Q: What does scalar-relativistic r2SCAN give for an isolated neutral Zr–Zr atom pair (zero of energy at infinitely separated atoms, lowest electronic state obtained) (remark: not checked against measurements; r2SCAN's free Zr atom has a configuration that isn't the lowest in CCSD(T))?
A: The interaction energy (1.6 Å apart) is 9.030 eV, the interaction energy (1.8 Å apart) is 0.904 eV, the interaction energy (2 Å apart) is -1.924 eV and the interaction energy (2.2 Å apart) is -2.641 eV.

Q: What does HSE06 on r2SCAN geometries give for an O atom (bonded to 1 In and 2 Ga; 3.11 Å from the defect) (the lower in coupling of 2 such) at an O vacancy holding one H (charge -1; as H on metal; the missing O was bonded to 3 In and 1 Zn; nearest metals Zn at 1.6 Å, In at 1.9 Å, In at 2.4 Å, In at 2.4 Å and Ga at 3.5 Å) in amorphous InGaZnO4 (remark: such values missed their lab check; a learned potential made the glass; metals trap two of the electrons, and in HSE06 such forms are almost never as stable as charge +1)?
A: The quadrupole coupling C_Q of ¹⁷O is 5.35 MHz.

Task: estimate the DFT (PBEsol) result for the band of the bend of OH bonded to Hf (one mode per cell) at the reacting site before the step O-H* + SiMe3Cl → O-SiMe3* + HCl on hydroxylated monoclinic HfO2(-111), with 2.3 terminal OH and 2.3 bridging OH per nm² (1.3 nm² cell) (remark: not checked against measurements).
Answer: infrared intensity (per cell, field normal to the surface) 18 km/mol

Q: What does TASK give for vacant N site near the junction of Si2N2O with the (001) surface of Si (Δz = 0.4 Å into Si from interface 2, site with coordination 3 (all Si)) (remark: one site in one model; one charge is only metastable; the same calculation in HSE06 missed its lab check)?
A: The transition level above valence band of Si (+1/0) is 1.09 eV.

Q: What does RPBE//rev-vdW-DF2 give for the reaction AlI* + H* → Al* + HI* on Al-terminated θ-CuAl2(001) (remark: this method puts whole depositions too far uphill)?
A: The reaction energy (each species adsorbed separately) is 1.18 eV.

Task: estimate the r2SCAN+rVV10 with PBEsol's Born charges and ε∞ result for rutile TiO2 with 2 Al for Ti and 1 O vacancy in 16 formula units (lowest arrangement found, (101) film strained 50% of the way to the lattice of IrO2, space group Cm, the ideal rutile cell's axes, single domain at 0 K and fixed strain) (remark: this method missed its lab check; the rutile cell can't hold a distortion that may lower it; functionals give different space groups; for one orientation of the dopants; the cell is polar, so this may be a frozen ferroelectric's response; r2SCAN+rVV10 missed a lab check of how strain shifts anatase's soft mode; undoped rutile TiO2 comes out much too soft).
Answer: polarization induced by 1 MV/cm (normal to the film, in the softer sense) 16.53 μC/cm² and energy density stored at 1 MV/cm (normal to the film, in the softer sense) 6.10 J/cm³

Q: What does ωB97M-V//ωB97X-D3(BJ) give for gaseous ScOBr (name: bromooxoscandium)?
A: The Sc 4s share of the extra electron's orbital in the relaxed anion is 61 %, the Sc 3d share of the extra electron's orbital in the relaxed anion is 10 %, the share of the extra electron's orbital in the relaxed anion that lies outside the free atoms' occupied shells is 24 % and the root-mean-square radius of the extra electron's orbital in the relaxed anion is 2.4 Å.

Task: estimate the TASK on r2SCAN+rVV10 geometries result for a shorted capacitor of wurtzite AlN (0001) between Mo(110) electrodes (10 cation planes thick, bcc Mo strained to fit the film, abrupt single-domain model) (remark: the same calculation in HSE06 missed its lab check).
Answer: electron barrier (interface that the polarization points away from) 3.02 eV, electron barrier (interface that the polarization points toward) 3.71 eV, hole barrier (interface that the polarization points away from) 3.00 eV and hole barrier (interface that the polarization points toward) 2.31 eV

Q: What does r2SCAN meta-GGA give for an O atom (bonded to 3 In and 1 Zn; 3.93 Å from the defect) at interstitial H (charge -1; as a hydroxyl; nearest metals In at 2.5 Å, Zn at 2.7 Å, In at 2.7 Å, In at 2.8 Å and Zn at 3.1 Å) in amorphous indium gallium zinc oxide with an atomic ratio of In:Ga:Zn = 3:1:1 (remark: not checked against measurements; a learned potential made the glass; it may ionize in a larger cell; metals trap two of the electrons, and in HSE06 such forms are almost never as stable as charge +1; without the cell's charged background, about 0.2 eV higher per unit of positive charge; with the core hole its sign may differ)?
A: The initial-state O 1s binding-energy shift (relative to its element's mean in the defect-free film) is -0.10 eV and the initial-state O 1s binding-energy shift (relative to the same atom without the defect) is 0.10 eV.

Task: estimate the PBE0-D3(BJ)//ωB97X-D3(BJ) result for the gas-phase dissociation Cu(allyl)2 → Cu(allyl) + allyl (remark: not checked against measurements).
Answer: bond dissociation energy at 0 K 1.49 eV

Q: What does DFT (PBEsol) give for a 5-atom molybdenum cluster on the bare (001) face of β-Mo2N (unreacted with the surface) (remark: the same calculation in r2SCAN+rVV10 missed its lab check)?
A: The energy of the heaped or upright form less the flat-lying form is 0.06 eV.

Task: estimate the ωB97X-D3(BJ) result for the oxidative addition (OA) saddle point of the gas-phase reaction Ru(C6H6) + CH3OH → RuH(C6H6)(CH3O) (reaction in the triplet state).
Answer: O-H distance (breaking bond) 1.40 Å, O-H Mayer bond order (breaking bond) 0.36, Ru-O distance (forming bond) 2.06 Å, Ru-O Mayer bond order (forming bond) 0.48, Ru-H distance (forming bond) 1.65 Å and Ru-H Mayer bond order (forming bond) 0.59

Task: estimate the DFT-LDA result for wurtzite GaN with La on 33.3% of the cation sites ((0001) film at -3% biaxial strain, one quasi-random Ga32La16N48 cell, single domain) (remark: the same calculation in r2SCAN+rVV10 missed its lab check; functionals disagree widely).
Answer: piezoelectric constant d33,f of a clamped film (along its normal) -0.07 pm/V

Q: What does r2SCAN+rVV10//rev-vdW-DF2 give for the reaction Ni(CH2CHCH2)(Cp)* → Ni(CH2CHCH2)* + (Cp)* on Ni/Si-terminated NiSi(010) (axes b < a < c) (remark: this method puts whole depositions too far uphill)?
A: The reaction energy (each species adsorbed separately) is -2.56 eV.

Task: estimate the transition-state theory on r2SCAN+rVV10 result for the reaction [C4H10O3P]* + Mo(cht)(CO)3 → [C4H10O3P]Mo(cht)(CO)2* + CO (Mo(cht)(CO)3 = tricarbonyl(cycloheptatriene)molybdenum) at a full inhibitor layer of butylphosphonic acid (bound by BuPO3H2 → PC4H10O3* + ½ H2; 5.9 per nm²) on bare Mo(110) slab (cell footprint 1.54 nm², gas pressure set to 10 Pa) (remark: not checked against measurements; from a constrained structure, not a true saddle; with estimated vibrations).
Answer: log10 of the prefactor of the reaction from the adsorbed state in s⁻¹ (250 °C) 9.7 and log10 of the rate constant of the reaction from the adsorbed state in s⁻¹ (250 °C) -58.2

Q: What does ωB97M-V/C-PCM//B3LYP-D4 give for the aqueous-phase reaction between CH3C(O)OOH and GeH(GeH3)(SiH3)2 forming CH3COOH and GeH(GeH3)(SiH3)(OSiH3) (1 mol dm⁻³ in pure water, undissociated forms, no explicit solvent) (remark: checked against only a few measurements)?
A: The Gibbs energy of reaction at 25 °C is -411.4 kJ/mol.

Task: estimate the ωB97M-V//ωB97X-D3(BJ) result for the gas-phase dissociative ionization e⁻ + Ni(CO)2(SMe2) → Ni(CO)(SMe2) + CO⁺ + 2 e⁻ (remark: not checked against measurements).
Answer: thermochemical threshold energy at 0 K 15.51 eV

Q: What does RPBE on rescaled r2SCAN geometries give for interstitial He in TiSi2 (Fddd) (most stable site, He taken from He gas) (remark: not checked against measurements)?
A: The solution energy (without zero-point energy) is 4.04 eV and the solution energy (with zero-point energy from r2SCAN) is 4.15 eV.

Q: What does LAK on r2SCAN geometries give for a 3C-SiC crystal (F-43m) with 3.0×10²¹ phosphorus atoms per cubic centimeter incorporated on 6.25% of its silicon sites (periodic charge-neutral doping, pristine r2SCAN lattice constants, SOC not included) (remark: the same calculation in HSE06 missed its lab check)?
A: The theoretical change in the band gap on doping (between the host-like band edges) is -0.072 eV.

Q: What does transition-state theory on rev-vdW-DF2//r2SCAN+rVV10 give for the reaction SnCl4(g) + H* → SnCl3* + HCl(g) (exchange with a surface group; the two bonds swap partners) at a surface Ge atom next to Ge on H/Si(001)-(2×1) (A = 2.36 nm² per surface cell) (remark: not checked against measurements; other bonds change too)?
A: The log10 of the rate of crossing the barrier in s⁻¹ (from the gas at 1 Torr, per free site, 400 °C) is -2.5, the log10 of the rate of crossing the barrier in s⁻¹ (from the gas at 1 Torr, per free site, 600 °C) is -1.4, the log10 of the rate of crossing the barrier in s⁻¹ (from the gas at 1 Torr, per free site, 800 °C) is -0.7, the log10 of the rate of crossing the barrier in s⁻¹ (from the gas at 1 Torr, per free site, 1000 °C) is -0.1, the log10 of the rate constant of crossing the barrier in s⁻¹ (from the adsorbed state, 400 °C) is 6.4 and the log10 of the rate constant of crossing the barrier in s⁻¹ (from the adsorbed state, 600 °C) is 7.9.

Task: estimate the r2SCAN+rVV10 result for the etch step (*N)2(*NH)HfF + HF(g) + H2O(g) → (*N)2HfF2···*NH2 + H2O(g) (HF adding across the Hf-N back bond (to *NH), with H2O as the proton's relay; Hf in place of the reacting Si atom; the site also has a dative bond to *NH) on β-Si3N4(0001) with NH2 and NH coverages of 6.0 and 6.0 nm⁻² (simulation cell of 1.50 nm²).
Answer: change in the cell's outward dipole (after the step, with any gaseous product gone, from the surface before the step) -0.15 e Å

Q: What does r2SCAN meta-GGA give for the B_Mg defect in MgO (charge -1, atom: O with 1 B at 1.36 Å and 5 Mg at 2.20 to 2.23 Å, 1.4 Å from the defect)?
A: The Bader charge of O (ground state) is -1.78 e and the change in the Bader charge of O (from the perfect crystal) is -0.11 e.

Q: What does DFT (PBEsol) give for the Σ13 (510)[001] symmetric tilt grain boundary in fluorite NiSi2 (remark: not checked against measurements; a lower structure may exist)?
A: The grain boundary energy is 0.979 J/m².

Q: What does DD-r2SCAN give for S on Si's site next to interstitial F in diamond cubic Si (Fd-3m) (in its lowest form at each charge)?
A: The relaxation volume (charge 0) is 9.6 Å³, the slope of the formation energy with tensile biaxial strain in the (001) plane (charge 0) is -75 meV/%, the slope of the formation energy with tensile strain under uniaxial stress along [110] (charge 0, minimum over orientations) is -96 meV/% and the slope of the formation energy with tensile strain under uniaxial stress along [110] (charge 0, maximum over orientations) is 26 meV/%.

Task: estimate the ωB97M-V//r2SCAN+rVV10 result for the reaction O-H* + Hf(OiPr)4 → O-Hf(OiPr)3* + iPrOH (Hf(OiPr)4 = tetraisopropoxohafnium) at a full inhibitor layer of bis(dimethylamino)dimethylsilane (bound by SiMe2(NMe2)2 + H* → SiC4H12N* + C2H7N; 2.1 per nm²), less one molecule per cell, on a-SiO2 with a surface OH coverage of 4.1 per nm² (A = 1.45 nm² per cell) (remark: not checked against measurements; one patch of a glass that a learned potential made; the reference layer relaxed to a lower form; the slab has a lower form).
Answer: reaction energy (from the separated reactants to the adsorbed products) -2.05 eV

Q: What does r2SCAN meta-GGA give for hcp Ru (22-47)[1-100] symmetric tilt grain boundary?
A: The radius of the largest interstitial hole, to the nearest nucleus is 2.26 Å.

Q: What does scalar-relativistic r2SCAN give for the Ca + As system (two neutral atoms in free space) (zero of energy at infinitely separated atoms, lowest electronic state obtained) (remark: not checked against measurements)?
A: The interaction energy (1.1 Å apart) is 74.11 eV, the interaction energy (1.2 Å apart) is 48.38 eV, the interaction energy (1.3 Å apart) is 31.76 eV, the interaction energy (1.4 Å apart) is 21.05 eV, the interaction energy (1.5 Å apart) is 14.05 eV and the interaction energy (1.6 Å apart) is 9.211 eV.

Q: What does DFT (PBEsol) give for wurtzite AlN with Hf on 6.25% of the cation sites and compensating vacancies on 2.08% of the cation sites ((0001) film at -3% biaxial strain, one quasi-random Al44Hf3N48 cell, single domain) (remark: the same calculation in r2SCAN+rVV10 missed its lab check)?
A: The piezoelectric constant d33,f of a clamped film (along its normal) is 3.02 pm/V.

Task: estimate the optB88-vdW//r2SCAN+rVV10 result for the reaction [C2H3O2]* + AlMe3 → Me* + [C2H3O2]AlMe2* (AlMe3 = trimethylaluminium) at a full inhibitor layer of acetic acid (bound by AcOH → C2H3O2* + ½ H2; 7.4 per nm²) on bare W(110) slab (A = 1.48 nm² per cell) (remark: not checked against measurements; the top may be a constrained point on the way into the layer).
Answer: transition-state energy (relative to the separated reactants) 1.50 eV

Task: estimate the HSE06 + Boltzmann transport with a constant mean free path result for Ta5As4 (I4/m) (geometry optimized at the r²SCAN level) (remark: the same calculation in r2SCAN missed its lab check; so anisotropic that a polycrystal's value can lie far from the mean).
Answer: apparent carrier density from the size of the mean Hall coefficient at 295 K 0.679 ×10²² cm⁻³ and Hall mobility at 295 K per nm of mean free path 2.91 cm²/(V s)

Q: What does r2SCAN + SOC give for LuNiAl2 (Cmcm) (crystal structure from r2SCAN, cell edges a, c, b in order of increasing length)?
A: The ballistic conductance per area (across the (001) plane) is 0.321 ×10¹⁵ S/m², the ballistic conductance per area (across the (100) plane) is 0.551 ×10¹⁵ S/m², the ballistic conductance per area (across the (010) plane) is 0.372 ×10¹⁵ S/m², the ballistic conductance per area (across the (110) plane) is 0.545 ×10¹⁵ S/m², the ballistic conductance per area (across the (101) plane) is 0.504 ×10¹⁵ S/m² and the ballistic conductance per area (across the (011) plane) is 0.379 ×10¹⁵ S/m².

Task: estimate the DD-PBE0 result for self-trapped holes (peroxide, charge state +2) in amorphous In-Zn-O (In:Zn = 1:2) (Fermi level at the conduction band minimum, against the perfect film) (remark: a learned potential made the glass; not checked against measurements, and a related check on crystals missed).
Answer: standard deviation over sites at the top of the valence band of the formation energy (charge +2) 0.31 eV